DFT results

beta-trisilicon tetranitride in P63/m, zinc interstitial by r2SCAN with HSE06 band edges (remark: a lower state may be missing; the host's gap may be too narrow) => double donor level (+2/+1) above Ev 2.46 eV, double donor level (+2/+1) below Ec 3.31 eV, donor level (+1/0) above Ev 3.04 eV, donor level (+1/0) below Ec 2.72 eV, transition level (0/−2) above Ev 5.24 eV, transition level (0/−2) below Ec 0.53 eV
complex of N_Se and an adjacent in-plane V_Se in a free-standing 2H-phase MoSe2 monolayer by hybrid DFT (HSE06) (remark: the defect holds the carrier little better than the perfect sheet does; such values missed their lab check) => double acceptor level (−1/−2) above Ev 2.33 eV, double acceptor level (−1/−2) below Ec -0.35 eV, vacuum-aligned ε(-1/-2) -3.40 eV
zircon (ZrSiO4), copper interstitial by G₀W₀@r2SCAN + r2SCAN relaxation energies (remark: a lower state may be missing; less sure for a partly filled d or f shell; the carriers may be the host's own; the host's gap may be too narrow; not converged with the cell's size; not checked against measurements) => double donor level (+2/+1) above Ev 2.51 eV
interstitial Pt inside the layer in free-standing monolayer 2H-MoS2 by rev-vdW-DF2 (remark: the same atoms are lower as another defect; such values missed their lab check) => acceptor level (0/−1) above Ev 1.77 eV, acceptor level (0/−1) below Ec -0.05 eV, vacuum-aligned ε(0/-1) -4.39 eV
hexagonal cadmium(II) selenide, chromium interstitial by DD-RSH-CAM (remark: a lower state may be missing; spin-orbit coupling matters here, and is left out; less sure for a partly filled d or f shell; this method missed its lab check) => double donor level (+2/+1) above Ev 1.37 eV, double donor level (+2/+1) below Ec 0.73 eV
interstitial O in amorphous Ga2O3, at a site where it rests at charge 0 as a peroxide ion, with O bonded to Ga at 1.95 Å, Ga at 1.97 Å, and O bonded to Ga at 1.91 Å, Ga at 2.03 Å by DFT (r2SCAN) (remark: a learned potential made the glass; not checked against measurements, and a related check on crystals missed; one site in one model) => transition level (0/−2) above Ev 0.97 eV
hafnium zirconate in P21, silicon substitutional on zirconium, ordered phase of the alloy by hybrid DFT (HSE06) (remark: a charge may not be stable; the host's gap may be too narrow) => acceptor level (0/−1) above Ev 4.95 eV, acceptor level (0/−1) below Ec 0.80 eV, double acceptor level (−1/−2) above Ev 4.96 eV, double acceptor level (−1/−2) below Ec 0.79 eV
monoclinic HfO2 in P21/c, La on Hf's site by r2SCAN with HSE06 band edges + a polaron self-interaction correction (remark: less sure for a partly filled d or f shell; a charge may not be stable; the host's gap may be too narrow; this method missed its lab check) => donor level (+1/0) above Ev 0.68 eV, donor level (+1/0) below Ec 5.00 eV, acceptor level (0/−1) above Ev 0.79 eV, acceptor level (0/−1) below Ec 4.89 eV
t-zirconium oxide, phosphorus substitutional on oxygen by DD-RSH-CAM (remark: an unsure finite-size correction; this method missed its lab check) => transition level (+7/−1) above Ev 4.37 eV, transition level (+7/−1) below Ec 2.30 eV
Ta3N5 in Cmcm, interstitial Si by HSE06 + a hydrogenic model with r2SCAN's band mass (remark: a lower state may be missing; this method missed its lab check) => donor level (+1/0) above Ev 2.27 eV, donor level (+1/0) below Ec 0.00 eV
h-boron nitride, bismuth substitutional on boron by hybrid DFT (HSE06) (remark: spin-orbit coupling matters here, and is left out; the host's gap may be too narrow) => donor level (+1/0) above Ev 0.35 eV, donor level (+1/0) below Ec 5.16 eV, transition level (0/−2) above Ev 4.82 eV, transition level (0/−2) below Ec 0.69 eV
zincblende gallium(III) phosphide in F-43m, titanium interstitial by hybrid DFT (HSE06) (remark: a lower state may be missing; less sure for a partly filled d or f shell; a charge may not be stable; this method missed its lab check) => triple donor level (+3/+2) above Ev 0.10 eV, triple donor level (+3/+2) below Ec 2.16 eV
hexagonal lanthanum(III) oxide, copper interstitial by DD-RSH-CAM (remark: a lower state may be missing; less sure for a partly filled d or f shell; r2SCAN misplaces the host's 4f levels; the host's gap may be too wide; this method missed its lab check) => triple donor level (+3/+2) above Ev 0.85 eV, triple donor level (+3/+2) below Ec 5.43 eV, double donor level (+2/+1) above Ev 2.58 eV, double donor level (+2/+1) below Ec 3.71 eV, transition level (+1/−1) above Ev 5.02 eV, transition level (+1/−1) below Ec 1.26 eV
cubic diamond (carbon), substitutional hafnium by hybrid DFT (HSE06) (remark: not converged with the cell's size; spin-orbit coupling matters here, and is left out; less sure for a partly filled d or f shell; the host's gap may be too narrow) => acceptor level (0/−1) above Ev 4.93 eV, acceptor level (0/−1) below Ec 0.37 eV
diamond cubic elemental silicon in Fd-3m, substitutional gold, M_tot = 2 μ_B at q = +1, M_tot = 1 μ_B at q = 0 by hybrid DFT (HSE06) (remark: the spin is unsure) => donor level (+1/0) above Ev 0.25 eV, donor level (+1/0) below Ec 0.88 eV [experimental value: Si (Fd-3m): defect level above the valence band 0.33 eV (single crystal, for Au, donor, p-type, resistivity), defect level below the conduction band 0.8 eV (for Au, donor (+/0), substitutional)]
zinc-blende ZnSe in F-43m, H on Se's site by r2SCAN with HSE06 band edges (remark: the host's gap may be too narrow; this method missed its lab check) => transition level (+1/−1) above Ev 1.94 eV, transition level (+1/−1) below Ec 0.48 eV
4H-carborundum, hafnium substitutional on carbon, lattice site of multiplicity 2 and Wyckoff letter b, bonded to 4 Si, bond lengths averaging 1.88 Å by G₀W₀@r2SCAN + r2SCAN relaxation energies (remark: spin-orbit coupling matters here, and is left out; less sure for a partly filled d or f shell; an unsure finite-size correction; the host's gap may be too narrow; not converged with the cell's size; not checked against measurements) => triple donor level (+3/+2) above Ev 0.31 eV
zinc-blende GeSi in F-43m, Br on Ge's site by DD-RSH-CAM (remark: a lower state may be missing; a charge may not be stable) => donor level (+1/0) above Ev 0.69 eV, donor level (+1/0) below Ec 0.31 eV
wurtzite aluminium nitride, cadmium substitutional on aluminum, lowest-energy structure taken separately for each charge by hybrid DFT (HSE06) (remark: not checked against measurements) => donor level (+1/0) above Ev 0.36 eV, shift per unit pressure of the (+1/0) defect level measured from the valence band edge, ET − EV -2 meV/GPa, pressure coefficient of the depth of the (+1/0) charge transition level below the conduction band edge 45 meV/GPa
Al7N8Sc in Cm, chromium substitutional on aluminum, atomically ordered alloy, substitution at the 2a Wyckoff site, 4 neighbouring N atoms, average site–N distance 1.91 Å by hybrid DFT (HSE06) (remark: less sure for a partly filled d or f shell; the host's gap may be too narrow; this method missed its lab check) => double acceptor level (−1/−2) above Ev 4.72 eV, double acceptor level (−1/−2) below Ec 0.66 eV
Ti on W's site beside an adatom of H in free-standing monolayer 2H-WS2 by hybrid DFT (HSE06) (remark: depends on the cell's size; the same atoms are lower as another defect; such values missed their lab check) => donor level (+1/0) above Ev -0.08 eV, donor level (+1/0) below Ec 2.44 eV, vacuum-aligned ε(+1/0) -6.19 eV
wurtzite GaN in P63mc, Mn on Ga's site, net spin 3 μB at charge +1 and 4 μB at charge 0 by DD-r2SCAN => donor level (+1/0) above Ev 1.03 eV, donor level (+1/0) below Ec 2.66 eV
an adatom of Ti on free-standing monolayer 2H-WSe2 by r2SCAN+rVV10 + SOC (remark: the same atoms are lower as another defect; such values missed their lab check) => donor level (+1/0) above Ev 0.74 eV, donor level (+1/0) below Ec 0.68 eV, vacuum-aligned ε(+1/0) -4.35 eV, acceptor level (0/−1) above Ev 1.72 eV, acceptor level (0/−1) below Ec -0.31 eV, vacuum-aligned ε(0/-1) -3.37 eV
Al7GaN8 in Cm, bismuth substitutional on gallium, ordered phase of the alloy by r2SCAN with HSE06 band edges (remark: spin-orbit coupling matters here, and is left out; a charge may not be stable; the host's gap may be too narrow) => double acceptor level (−1/−2) above Ev 5.15 eV, double acceptor level (−1/−2) below Ec 0.08 eV
zincblende aluminium phosphide in F-43m, arsenic interstitial by hybrid DFT (HSE06) (remark: a lower state may be missing; the guest may have taken a host atom's site; this method missed its lab check) => transition level (+3/+1) above Ev 0.37 eV, transition level (+3/+1) below Ec 1.91 eV
rutile stannic oxide, ruthenium substitutional on tin by r2SCAN with HSE06 band edges (remark: less sure for a partly filled d or f shell; the host's gap may be too narrow) => double donor level (+2/+1) above Ev 0.43 eV, double donor level (+2/+1) below Ec 2.42 eV, donor level (+1/0) above Ev 1.71 eV, donor level (+1/0) below Ec 1.14 eV
zincblende gallium(III) arsenide in F-43m, vanadium substitutional on gallium by r2SCAN with HSE06 band edges (remark: spin-orbit coupling matters here, and is left out; less sure for a partly filled d or f shell; a charge may not be stable; this method missed its lab check) => acceptor level (0/−1) above Ev 1.34 eV, acceptor level (0/−1) below Ec 0.02 eV
Si2ON2 in Cmc21, H on N's site by DD-RSH-CAM (remark: the host's gap may be too wide) => transition level (+2/0) above Ev 3.06 eV, transition level (+2/0) below Ec 5.05 eV, transition level (0/−2) above Ev 6.08 eV, transition level (0/−2) below Ec 2.03 eV
cubic BAs in F-43m, interstitial P by G₀W₀@r2SCAN + r2SCAN relaxation energies (remark: a lower state may be missing; a charge may not be stable; not converged with the cell's size; not checked against measurements) => donor level (+1/0) above Ev 0.78 eV
alpha-aluminium oxide, vacancy–magnesium complex (V_O–Mg_Al), lowest-energy structure taken separately for each charge by hybrid DFT (HSE06) (remark: not checked against measurements) => donor level (+1/0) above Ev 3.90 eV, shift per unit pressure of the (+1/0) defect level measured from the valence band edge, ET − EV -13 meV/GPa, pressure coefficient of the depth of the (+1/0) charge transition level below the conduction band edge 65 meV/GPa
wurtzite ZnO in P63mc, interstitial Cr by DD-RSH-CAM (remark: a lower state may be missing; less sure for a partly filled d or f shell; a charge may not be stable; the host's gap may be too wide; this method missed its lab check) => transition level (+4/+3) above Ev 0.22 eV, transition level (+4/+3) below Ec 3.72 eV
w-indium(III) nitride, copper interstitial by HSE06 + a hydrogenic model with r2SCAN's band mass (remark: an unsure finite-size correction; a lower state may be missing; less sure for a partly filled d or f shell; this method missed its lab check) => donor level (+1/0) above Ev 0.68 eV, donor level (+1/0) below Ec 0.00 eV